DFT results

With optB88-vdW//rev-vdW-DF2, we obtain for Al(CH3CH(CH2)CH3)I2 fragment on the aluminum-terminated Al3Ta(110) surface (remark: the same calculation in rev-vdW-DF2 missed its lab check) an adsorption energy, with more negative values meaning stronger binding of -2.35 eV and an E_f (vs. Al(s), CH4(g), HI(g), H2(g)) of -1.97 eV.

Calculations on RuCp2 adsorbed on amorphous HfO2 with 6.7 OH per nm² (molecular adsorbate, areal density 0.84 nm⁻²) with HSE06-D3//r²SCAN+rVV10 (remark: not checked against measurements; one small patch, and a learned potential made the glass) yield an Ead (negative values indicate attraction to the surface) of -1.22 eV.

With r²SCAN+rVV10, we obtain for atomic O adsorbed on β-Si3N4(10-10) with 4.5 NH2 and 4.5 NH per nm² (coverage 0.76 per nm²) (remark: not checked against measurements; at best metastable, as a reacted form is lower in r2SCAN+rVV10; a bond of the surface opens) an Ead (negative values indicate attraction to the surface) of -2.85 eV and an adsorption energy referenced to half a gas-phase O2 molecule of -0.02 eV.

Calculations on CH4 adsorbed on Mo(321) precovered with 5.4 C per nm² (1.11 nm² cell) with rev-vdW-DF2 (remark: this method missed its lab check on clean surfaces; the surface itself rearranges; the layer rearranges into a lower form than its reference; the layer has a lower arrangement that the search missed) yield an adsorption energy, with more negative values meaning stronger binding of -0.43 eV.

Calculations on SiCl2I2 on Si-terminated CoSi2(111) with RPBE//rev-vdW-DF2 (remark: the same calculation in rev-vdW-DF2 missed its lab check) yield an adsorption energy, with more negative values meaning stronger binding of 0.29 eV and an E_form using HCl, SiH4, HI and H2 gases as references of -2.21 eV.

Calculations on AlEt3 adsorbed on hydroxylated rutile SnO2(110), with 4.7 terminal OH and 4.7 bridging OH per nm² (molecular adsorbate, areal density 0.78 nm⁻²) with rev-vdW-DF2//r²SCAN+rVV10 (remark: not checked against measurements; the gap nearly closes, so it's sensitive to the cell and method; depends on the slab's thickness; counts from the monomer, though the vapour can be largely dimers; at best metastable, as a reacted form is lower in r2SCAN+rVV10) yield an Ead (negative values indicate attraction to the surface) of -1.29 eV.

Calculations on AlCl3 on the (211) surface of rhodium with RPBE//rev-vdW-DF2 (remark: the same calculation in rev-vdW-DF2 missed its lab check; some starts fell apart, so it may be short-lived) yield an adsorption energy, with more negative values meaning stronger binding of -1.64 eV and a formation energy with Al(s), HCl(g) and H2(g) as reference states of -4.53 eV.

Calculations on HfBr4 adsorbed on TiN(111), with a full layer of O in the places of the next N, and H on one O in three (coverage 1.08 per nm², intact) with rev-vdW-DF2 (remark: not checked against measurements; an idealized termination) yield an Ead (negative values indicate attraction to the surface) of -1.16 eV.

With rev-vdW-DF2//r²SCAN+rVV10, we obtain for HCl on bare Si(111)-(2×2) featuring adatoms and rest atoms (molecular adsorbate, areal density 0.65 nm⁻²) (remark: the same calculation in r2SCAN+rVV10 missed its lab check; at best metastable, as a reacted form is lower in r2SCAN+rVV10) an Ead (negative values indicate attraction to the surface) of -0.39 eV.

With rev-vdW-DF2//r²SCAN+rVV10, we obtain for BuSH adsorbed on amorphous SiO2 with 4.1 F per nm² (molecular adsorbate, areal density 0.69 nm⁻²) (remark: not checked against measurements; one small patch, and a learned potential made the glass; the surface is metastable, as it has a lower form) an Ead (negative values indicate attraction to the surface) of -0.57 eV.

With r²SCAN+rVV10, we obtain for atomically adsorbed chlorine on bare α-MoO3(010) (adsorbate density 0.77 nm^-2) (remark: not checked against measurements) an Ead (negative values indicate attraction to the surface) of -0.22 eV and an adsorption energy referenced to half a gas-phase Cl2 molecule of 1.09 eV.

With r²SCAN+rVV10, we obtain for adsorbed O2 on bare Ir(111) (molecular adsorbate, areal density 0.98 nm⁻²) (remark: this method missed its lab check) an Ead (negative values indicate attraction to the surface) of -1.36 eV.

With rev-vdW-DF2//r²SCAN+rVV10, we obtain for AlMe2Cl adsorbed on fluorinated hexagonal La2O3(0001), with 15.0 F per nm² (coverage 0.83 per nm², intact) (remark: not checked against measurements; one of several forms of this termination; counts from the monomer, though the vapour can be largely dimers; the surface is metastable, as it has a lower form) an Ead (negative values indicate attraction to the surface) of -1.46 eV.

Calculations on HBr adsorbed on fluorinated wurtzite ZnO(10-10), with 11.9 F per nm² (coverage 0.75 per nm², intact) with ωB97M-V//r²SCAN+rVV10 (remark: not checked against measurements; the surface is metastable, as it has a lower form; at best metastable, as a reacted form is lower in r2SCAN+rVV10) yield an Ead (negative values indicate attraction to the surface) of -0.37 eV.

With RPBE-D3//r²SCAN+rVV10, we obtain for Pt(MeCp)Me3 adsorbed on bare bixbyite Y2O3(111) (coverage 0.52 per nm², intact) (remark: not checked against measurements; partly dissociated, with a bond stretched by over 18%) an Ead (negative values indicate attraction to the surface) of -1.29 eV.

Calculations on N2O adsorbed on OH-terminated 4H-SiC(0001), with one OH on each top Si atom (molecular adsorbate, areal density 1.02 nm⁻²) with RPBE-D3//r²SCAN+rVV10 (remark: not checked against measurements; an idealized termination) yield an Ead (negative values indicate attraction to the surface) of -0.18 eV.